DFT results

Within r2SCAN+rVV10, LaY3Se4 [Pm-3m] is found to have a DOS at the Fermi level of 0.54 per eV per atom.

Within r2SCAN+rVV10, Ba2RhSn [R3m] is found to have a DOS at the Fermi level of 0.92 per eV per atom.

Within r²SCAN, CaLaNi2As2 [P-3m1] is found to have a DOS at the Fermi level of 0.29 per eV per atom.

Within r²SCAN, Ca8NiAg2 [C2/m] is found to have a DOS at the Fermi level of 0.73 per eV per atom.

Hf2VZn [P4/mmm] was studied in r²SCAN, where its DOS at the Fermi level equals 0.36 per eV per atom.

Within r²SCAN, Co2As [P-62m] is found to have a DOS at the Fermi level of 0.28 per eV per atom.

Within r²SCAN, Y2Ni3 [Fdd2] is found to have a DOS at the Fermi level of 0.65 per eV per atom.

Within r²SCAN, NbRuPdPt [Pmmm] is found to have a DOS at the Fermi level of 0.73 per eV per atom.